Simulation summary

Formula	Case	Method	Remark	Result
bulk GaN (P63mc) in which beryllium occupies 6.25% of the gallium positions (impurity density 2.7×10²¹ cm⁻³)	periodic array of neutral dopants, at the undoped r2SCAN lattice, no spin-orbit coupling	LAK on r2SCAN geometries	the same calculation in HSE06 missed its lab check	calculated change in the band gap (undoped host with as many holes in jellium) 0.060 eV; rise of the absorption edge (undoped host with as many holes in jellium) 0.537 eV; optical effective mass (undoped host with as many holes in jellium) 1.47 m_e; unscreened plasma energy (undoped host with as many holes in jellium) 1.61 eV
bulk GaAs (F-43m) in which 3.7% of the arsenic sites are occupied by carbon (impurity density 8.1×10²⁰ cm⁻³)	periodic array of neutral dopants, at the undoped r2SCAN lattice, no spin-orbit coupling	TASK on r2SCAN geometries	the same calculation in HSE06 missed its lab check	calculated change in the band gap (undoped host with as many holes in jellium) 0.009 eV; rise of the absorption edge (undoped host with as many holes in jellium) 0.473 eV; optical effective mass (undoped host with as many holes in jellium) 0.406 m_e; unscreened plasma energy (undoped host with as many holes in jellium) 1.66 eV
F-43m 3C-SiC with 1.56% Te occupancy of the C site (7.6×10²⁰ cm⁻³)	periodic array of neutral dopants, at the undoped r2SCAN lattice, no spin-orbit coupling	HSE06 on r2SCAN geometries	this method missed its lab check	calculated change in the band gap (undoped host with as many electrons in jellium) -0.058 eV; optical effective mass (undoped host with as many electrons in jellium) 0.357 m_e; unscreened plasma energy (undoped host with as many electrons in jellium) 2.41 eV
2H-MoSe2 (P63/mmc) with Ta on 3.12% of the Mo sites (5.0×10²⁰ cm⁻³)	bulk layered crystal, periodic array of neutral dopants, at the undoped r2SCAN+rVV10 lattice, no spin-orbit coupling	LAK on r2SCAN+rVV10 geometries	the same calculation in HSE06 missed its lab check	calculated change in the band gap (undoped host with as many holes in jellium) 0.002 eV
cubic In2O3 (space group Ia-3) in which Sb replaces 3.12% of the In atoms (9.5×10²⁰ cm⁻³)	periodic array of neutral dopants, site beside 6 O, at the undoped r2SCAN lattice, site symmetry -3, no spin-orbit coupling	r²SCAN	the same calculation in HSE06 missed its lab check; another form is close in energy, and other methods may prefer it	calculated change in the band gap (undoped host with as many electrons in jellium) -0.042 eV; rise of the absorption edge (undoped host with as many electrons in jellium) 1.684 eV; optical effective mass (undoped host with as many electrons in jellium) 0.462 m_e; unscreened plasma energy (undoped host with as many electrons in jellium) 2.39 eV
bulk SiGe (F-43m) in which 0.926% of the germanium sites are occupied by bismuth (impurity density 2.2×10²⁰ cm⁻³)	ordered alloy, periodic array of neutral dopants, at the undoped r2SCAN lattice, no spin-orbit coupling	LAK on r2SCAN geometries	the same calculation in HSE06 missed its lab check	calculated change in the band gap (undoped host with as many electrons in jellium) -0.001 eV; optical effective mass (undoped host with as many electrons in jellium) 0.319 m_e; unscreened plasma energy (undoped host with as many electrons in jellium) 0.968 eV
InGaZnO4 (R3m) with Zr on 11.1% of the Ga sites (1.4×10²¹ cm⁻³)	crystal with Ga and Zn in separate layers, periodic array of neutral dopants, at the undoped r2SCAN lattice, no spin-orbit coupling	LAK on r2SCAN geometries	the same calculation in HSE06 missed its lab check	calculated change in the band gap (undoped host with as many electrons in jellium) 0.017 eV; rise of the absorption edge (undoped host with as many electrons in jellium) 1.343 eV; optical effective mass (undoped host with as many electrons in jellium) 0.465 m_e; unscreened plasma energy (undoped host with as many electrons in jellium) 2.01 eV
3C-SiC (space group F-43m) doped with 1.8×10²¹ cm⁻³ Bi occupying 3.7% of the C sites	periodic array of neutral dopants, at the undoped r2SCAN lattice, no spin-orbit coupling	r²SCAN	the same calculation in HSE06 missed its lab check	calculated change in the band gap (undoped host with as many electrons in jellium) -0.016 eV; optical effective mass (undoped host with as many electrons in jellium) 0.380 m_e; unscreened plasma energy (undoped host with as many electrons in jellium) 2.55 eV
R3m-phase InGaZnO4 doped on the Zn site at Ge/(Ge + Zn) = 25 at.% (3.1×10²¹ Ge atoms/cm³)	crystal with Ga and Zn in separate layers, periodic array of neutral dopants, at the undoped r2SCAN lattice, no spin-orbit coupling	LAK on r2SCAN geometries	the same calculation in HSE06 missed its lab check	calculated change in the band gap (undoped host with as many electrons in jellium) 0.035 eV; rise of the absorption edge (undoped host with as many electrons in jellium) 2.733 eV; optical effective mass (undoped host with as many electrons in jellium) 0.771 m_e; unscreened plasma energy (undoped host with as many electrons in jellium) 3.31 eV
R3m-phase InGaZnO4 doped on the Zn site at Y/(Y + Zn) = 25 at.% (3.1×10²¹ Y atoms/cm³)	crystal with Ga and Zn in separate layers, periodic array of neutral dopants, at the undoped r2SCAN lattice, no spin-orbit coupling	LAK on r2SCAN geometries	the same calculation in HSE06 missed its lab check	calculated change in the band gap (undoped host with as many electrons in jellium) 0.034 eV; rise of the absorption edge (undoped host with as many electrons in jellium) 2.003 eV; optical effective mass (undoped host with as many electrons in jellium) 0.644 m_e; unscreened plasma energy (undoped host with as many electrons in jellium) 2.56 eV
Si3Ge (P-4m2) with Te on 4.17% of the Si sites (1.5×10²¹ cm⁻³)	ordered alloy, periodic array of neutral dopants, site beside 2 Si and 2 Ge, at the undoped r2SCAN lattice, site symmetry mm2, no spin-orbit coupling	TASK on r2SCAN geometries	the same calculation in HSE06 missed its lab check; another form is close in energy, and other methods may prefer it	calculated change in the band gap (undoped host with as many electrons in jellium) -0.074 eV
oxygen-doped P6₃mc GaN with 1.39% substitution on the nitrogen sublattice (6.1×10²⁰ dopant atoms/cm³)	periodic array of neutral dopants, at the undoped r2SCAN lattice, no spin-orbit coupling	TASK on r2SCAN geometries	the same calculation in HSE06 missed its lab check	calculated change in the band gap (undoped host with as many electrons in jellium) -0.024 eV; rise of the absorption edge (undoped host with as many electrons in jellium) 1.050 eV; optical effective mass (undoped host with as many electrons in jellium) 0.362 m_e; unscreened plasma energy (undoped host with as many electrons in jellium) 1.53 eV
SnO2 (P42/mnm) doped on the O site at an atomic ratio Cl/(Cl+O) of 2.08% (1.1×10²¹ cm⁻³)	periodic array of neutral dopants, at the undoped r2SCAN lattice, site symmetry mm2, no spin-orbit coupling	TASK on r2SCAN geometries	the same calculation in HSE06 missed its lab check; another form is close in energy, and other methods may prefer it	calculated change in the band gap (undoped host with as many electrons in jellium) -0.021 eV; rise of the absorption edge (undoped host with as many electrons in jellium) 1.390 eV; optical effective mass (undoped host with as many electrons in jellium) 0.412 m_e; unscreened plasma energy (undoped host with as many electrons in jellium) 1.96 eV
bulk InAs (F-43m) in which 3.12% of the arsenic sites are occupied by germanium (impurity density 5.6×10²⁰ cm⁻³)	periodic array of neutral dopants, at the undoped r2SCAN+rVV10 lattice, no spin-orbit coupling	TASK on r2SCAN geometries	the same calculation in HSE06 missed its lab check	calculated change in the band gap (undoped host with as many holes in jellium) 0.012 eV; rise of the absorption edge (undoped host with as many holes in jellium) 0.376 eV; optical effective mass (undoped host with as many holes in jellium) 0.462 m_e; unscreened plasma energy (undoped host with as many holes in jellium) 1.29 eV
SnO2 (P42/mnm) doped on the Sn site at an atomic ratio Ta/(Ta+Sn) of 6.25% (1.7×10²¹ cm⁻³)	periodic array of neutral dopants, at the undoped r2SCAN lattice, no spin-orbit coupling	r²SCAN	the same calculation in HSE06 missed its lab check	calculated change in the band gap (undoped host with as many electrons in jellium) -0.012 eV; rise of the absorption edge (undoped host with as many electrons in jellium) 1.813 eV; optical effective mass (undoped host with as many electrons in jellium) 0.453 m_e; unscreened plasma energy (undoped host with as many electrons in jellium) 2.29 eV
SiGe:Ga (F-43m, [Ga] = 1.5×10²¹ cm⁻³, 6.25% of the Ge sublattice)	ordered alloy, periodic array of neutral dopants, at the undoped r2SCAN lattice, no spin-orbit coupling	HSE06 on r2SCAN geometries	this method missed its lab check	calculated change in the band gap (undoped host with as many holes in jellium) 0.002 eV; optical effective mass (undoped host with as many holes in jellium) 0.348 m_e; unscreened plasma energy (undoped host with as many holes in jellium) 2.41 eV
Si3Ge (P-4m2) with P on 12.5% of the Ge sites (1.5×10²¹ cm⁻³)	ordered alloy, periodic array of neutral dopants, at the undoped r2SCAN lattice, no spin-orbit coupling	HSE06 on r2SCAN geometries	this method missed its lab check	calculated change in the band gap (undoped host with as many electrons in jellium) -0.058 eV
bulk InAs (F-43m) in which 1.56% of the indium sites are occupied by zinc (impurity density 2.8×10²⁰ cm⁻³)	periodic array of neutral dopants, at the undoped r2SCAN+rVV10 lattice, no spin-orbit coupling	TASK on r2SCAN geometries	the same calculation in HSE06 missed its lab check	calculated change in the band gap (undoped host with as many holes in jellium) 0.006 eV; rise of the absorption edge (undoped host with as many holes in jellium) 0.251 eV; optical effective mass (undoped host with as many holes in jellium) 0.452 m_e; unscreened plasma energy (undoped host with as many holes in jellium) 0.920 eV
niobium-doped 2H-WS2 (P63/mmc) at a doping level of 3.7×10²⁰ atoms/cm³ (2% W-site substitution)	bulk layered crystal, periodic array of neutral dopants, at the undoped r2SCAN+rVV10 lattice, no spin-orbit coupling	LAK on r2SCAN+rVV10 geometries	the same calculation in HSE06 missed its lab check	calculated change in the band gap (undoped host with as many holes in jellium) 0.002 eV; optical effective mass (undoped host with as many holes in jellium) 0.693 m_e; unscreened plasma energy (undoped host with as many holes in jellium) 0.856 eV
rhenium-doped 2H-MoSe2 (P63/mmc) at a doping level of 3.2×10²⁰ atoms/cm³ (2% Mo-site substitution)	bulk layered crystal, periodic array of neutral dopants, at the undoped r2SCAN+rVV10 lattice, no spin-orbit coupling	r2SCAN on r2SCAN+rVV10 geometries	the same calculation in HSE06 missed its lab check	calculated change in the band gap (undoped host with as many electrons in jellium) -0.001 eV
InGaZnO4 (R3m) with Sn on 6.25% of the Ga sites (7.7×10²⁰ cm⁻³)	crystal with Ga and Zn in separate layers, periodic array of neutral dopants, at the undoped r2SCAN lattice, no spin-orbit coupling	LAK on r2SCAN geometries	the same calculation in HSE06 missed its lab check	calculated change in the band gap (undoped host with as many electrons in jellium) 0.010 eV; rise of the absorption edge (undoped host with as many electrons in jellium) 0.990 eV; optical effective mass (undoped host with as many electrons in jellium) 0.393 m_e; unscreened plasma energy (undoped host with as many electrons in jellium) 1.64 eV
bulk GaN (P63mc) in which selenium occupies 2.78% of the nitrogen positions (impurity density 1.2×10²¹ cm⁻³)	periodic array of neutral dopants, at the undoped r2SCAN lattice, no spin-orbit coupling	r²SCAN	the same calculation in HSE06 missed its lab check	calculated change in the band gap (undoped host with as many electrons in jellium) -0.023 eV; rise of the absorption edge (undoped host with as many electrons in jellium) 1.509 eV; optical effective mass (undoped host with as many electrons in jellium) 0.462 m_e; unscreened plasma energy (undoped host with as many electrons in jellium) 1.91 eV
bulk InP (F-43m) in which 3.12% of the indium sites are occupied by silicon (impurity density 6.1×10²⁰ cm⁻³)	periodic array of neutral dopants, at the undoped r2SCAN+rVV10 lattice, no spin-orbit coupling	r²SCAN	the same calculation in HSE06 missed its lab check	calculated change in the band gap (undoped host with as many electrons in jellium) -0.010 eV
SiGe (F-43m) with In on 3.7% of the Ge sites (8.7×10²⁰ cm⁻³)	ordered alloy, periodic array of neutral dopants, at the undoped r2SCAN lattice, no spin-orbit coupling	TASK on r2SCAN geometries	the same calculation in HSE06 missed its lab check	calculated change in the band gap (undoped host with as many holes in jellium) 0.021 eV; optical effective mass (undoped host with as many holes in jellium) 0.302 m_e; unscreened plasma energy (undoped host with as many holes in jellium) 1.99 eV